Crystal & Symmetry & Method & Remark & Enthalpy of formation [eV/atom] \\
\hline
Ba2LuAsO6 & Fm-3m & SCAN & doubtful: it includes the strain energy of another functional's geometry & -2.91 \\
FeMnCo$_2$Sc$_2$Ge$_4$ & C222, orthorhombic & r2SCAN & not the ground state & -0.43 \\
AlGa3P2Bi2 & C2 & r2SCAN & - & -0.24 \\
GaAg$_3$Mg$_4$ & P4/mmm, tetragonal & MS-B86bl & doubtful: it includes the strain energy of another functional's geometry & -0.26 \\
Ba$_2$Se$_3$S & P1, triclinic & WC & doubtful: it includes the strain energy of another functional's geometry & -1.41 \\
Rb$_2$Sb$_2$STe$_3$ & P1, triclinic & PBEsol & - & -0.52 \\
Ga$_2$InB$_2$As$_5$ & R3m, rhombohedral & r²SCAN+D3(BJ) & - & -0.02 \\
Ga$_3$Au$_6$Nb$_2$Ta & Cmmm, orthorhombic & SOGGA & - & -0.16 \\
Be2SnPbP4 & I-4 & r2SCAN & - & -0.19 \\
Li2SrSnTe3Se & Cm & LDA & - & -0.92 \\
GaAl$_3$Au$_4$Mg$_4$ & P$\bar{4}$3m, cubic & r2SCAN & - & -0.45 \\
Al$_7$As$_2$Sb$_5$ & R3m, rhombohedral & r2SCAN & - & -0.34 \\
Al$_5$In$_2$Sb$_4$As$_3$ & R3m, rhombohedral & AM05 & doubtful: it includes the strain energy of another functional's geometry & -0.16 \\
AlBa$_2$GeP & P2$_1$/m, monoclinic & r2SCAN & - & -0.87 \\
Sn$_3$CoHf$_2$ & Cmmm, orthorhombic & LDA & - & -0.11 \\
Ga$_2$InGe & R$\bar{3}$m, rhombohedral & mBEEF & - & 0.17 \\